DFT results

| Compound | Symmetry | Theory | Width of hyperbolic range [eV] | Mean interband ε2 from 800 to 2500 nm |
|---|---|---|---|---|
| Y$_4$Ir$_3$ | R$\bar{3}$m | r2SCAN meta-GGA | 0.00 | 28 |
| MgZn$_3$Al$_3$ | P6$_3$/m | r2SCAN meta-GGA | 0.00 | 102 |